DFT results

compound; space group; functional; Drude plasma frequency [eV]
Li₄In₁₁Sb; I4/mmm; r2SCAN+rVV10, from the optical spectrum; 6.39
Mg₈Ti₃TaCO₇N₄; P3m1; r2SCAN, from the optical spectrum; 3.00